Computed values

| Compound | Case | Theory | Remark | Result |
|---|---|---|---|---|
| the aqueous oxidation of the Si-Si bond of Si(BH3⁻)(SiH3)(OH)-SiH3 (a cluster model of silicon with boron) by peracetic acid | 3 further explicit waters, etchant at 1 mol/L, one-step oxidation | PBE0-D3(BJ)/SMD//B3LYP-D4 | this method missed its lab check | transition-state Gibbs free energy relative to separated reactants, formation of 2 Si-O bonds with Si-Si and O-O cleavage and 2 H transfers at 25 °C 84.4 kJ/mol |
| the aqueous oxidation of the Si-Si bond of SiH2(SiH3)-SiH3 (a cluster model of silicon) by H2O2 with H3O⁺ | 3 further explicit waters, etchant at 1 mol/L, its parts already together, one-step oxidation | r2SCAN-D4/SMD//B3LYP-D4 | this method missed its lab check | transition-state Gibbs free energy relative to separated reactants, formation of 2 Si-O bonds with Si-Si and O-O cleavage and 2 H transfers at 25 °C 95.9 kJ/mol |
| oxidation of the Ge-H bond of Ge(SiH3)3-H (SiGe cluster model) by peracetic acid(aq) with HF(aq) | 3 further explicit waters, etchant at 1 mol/L, its parts already together, one-step oxidation | ωB97M-V/C-PCM//B3LYP-D4 | this method missed its lab check; probably too high, as this functional overestimates saddles with a long O-O bond | Gibbs free energy of the transition state (Ge–O and H–O formation, Ge–H and O–O cleavage) relative to the separated reactants at 25 °C 137.4 kJ/mol |
| H2SO5-induced oxidation in water of the Ge–Si linkage in a GeH(SiH3)2–SiH3 cluster representing SiGe | 3 further explicit waters, etchant at 1 mol/L, its parts already together, one-step oxidation | ωB97M-V/SMD//B3LYP-D4 | this method missed its lab check; probably too high, as this functional overestimates saddles with a long O-O bond | Gibbs energy of the transition state relative to the separated reactants (Ge-O forms, Si-O forms, Ge-Si breaks, O-O breaks and H transfer, 25 °C) 134.3 kJ/mol |
| aqueous oxidation of the Ge-H bond of Ge(GeH3)3-H (a cluster model of germanium) by peracetic acid with HF | 3 further explicit waters, etchant at 1 mol/L, its parts already together, one-step oxidation | ωB97M-V/SMD//B3LYP-D4 | this method missed its lab check; probably too high, as this functional overestimates saddles with a long O-O bond | Gibbs free energy of the transition state (Ge–O and H–O formation, Ge–H and O–O cleavage) relative to the separated reactants at 25 °C 117.0 kJ/mol |
| hydrolysis of the Si–N linkage of the SiF2-NH moiety in a ring-shaped silicon nitride model cluster, SiF2NH(SiH2NH), in water with H3O⁺ acting as the acid | 3 further explicit waters, etchant at 1 mol/L, direct path with no adduct | r2SCAN-D4/SMD//B3LYP-D4 | this method missed its lab check; no saddle was found, so a constrained structure stands in for it | ΔG(separated reactants → TS, 25 °C) for concerted Si–O formation, Si–N cleavage and H transfer 41.0 kJ/mol |
| acid hydrolysis of the In–N bond in the InN cluster model In(OH)F(H2O)-NHIn(OH)2(H2O) by aqueous H3O⁺ | 3 further explicit waters, etchant at 1 mol/L, hydrolysis | PBE0-D3(BJ)/SMD//B3LYP-D4 | this method missed its lab check; includes the metal's uptake of water; the metal may hold too few waters; forms with a further bridge, which can be much lower, were left out | free-energy level of the transition state relative to the separated reactants, In-N bond scission with H transfer, 25 °C 11.6 kJ/mol; free energy of the product complex with respect to the isolated reactants at 25 °C -70.6 kJ/mol |
| Si–Br bond-breaking reaction of Si(SiH3)3–Br, a cluster model for Si following halogen-based etching, with OH⁻(aq) | 2 further explicit waters, etchant at 1 mol/L, direct path with no adduct | LC-ωPBE-D3(BJ)/SMD//B3LYP-D4 | this method missed its lab check; no saddle was found, so a constrained structure stands in for it | Gibbs free energy of the transition state (Si–O formation, Si–Br cleavage) relative to the separated reactants at 25 °C 37.8 kJ/mol |
| OH⁻-induced splitting of the Ti–N bond in the oxidized titanium nitride surface model TiF3-NHTi(OH)3 under aqueous conditions | 3 further explicit waters, etchant at 1 mol/L, hydrolysis | ωB97M-V/C-PCM//B3LYP-D4 | this method missed its lab check; no saddle was found, so a constrained structure stands in for it; includes the metal's uptake of water; the metal may hold too few waters; forms with a further bridge, which can be much lower, were left out | G(TS) − ΣG(isolated reactants) for Ti–N bond cleavage at 25 °C -131.7 kJ/mol |
| oxidation of the Ge-Ge bond of cluster-model SiGe, Ge(SiH3)2(OH)-GeH3, by peracetic acid (PAA) in water | 3 further explicit waters, etchant at 1 mol/L, one-step oxidation | PBE0-D3(BJ)/SMD//B3LYP-D4 | this method missed its lab check | Gibbs energy barrier ΔG‡ from separated reactants, Ge-Ge and O-O rupture with 2 Ge-O bonds formed and H transfer, 25 °C 111.0 kJ/mol |